Simulation summary

LDA gives Ni2AgSn [No. 216] a formation energy per atom of 0.07 eV atom⁻¹.
r2SCAN+rVV10 gives CuAsO [No. 62] (remark: doubtful: it includes the strain energy of another functional's geometry) a formation energy per atom of -0.49 eV atom⁻¹.